Simulation summary

We ran PBEsol on Hf0.5Zr0.5O2 in the tetragonal P42/nmc structure with Y replacing 6.25% of the cations and Cl replacing 3.12% of the anions (stress-free, Hf15Zr15Y2O62Cl2 SQS supercell, one configuration) (remark: not checked against measurements; the tetragonal cell is distorted, and is tetragonal only on average) and found that its mean optical permittivity is 5.30.

When Hf0.5Zr0.5O2 in the tetragonal P42/nmc structure with Sc replacing 6.25% of the cations and H replacing 3.12% of the anions (stress-free, Hf15Zr15Sc2O62H2 SQS supercell, one configuration) is calculated with PBEsol (remark: not checked against measurements), the mean optical permittivity is 5.40.